Simulation summary

Calculations on aqueous [Ba(HPO4)(H2O)7] (distorted dodecahedral, singlet, ligand bound by 1 phosphoryl O, protonated at phosphoryl O; ligand, in any protonation state: phosphate) with ωB97M-V/SMD//B3LYP-D4 with no outer waters yield an IAO charge on Ba of 1.83 e, a HPO4 ligand group charge from intrinsic atomic orbital analysis of -1.75 e, a ⟨q_IAO⟩ of the H₂O ligands of -0.01 e and a q_IAO(most positive H) of 0.423 e.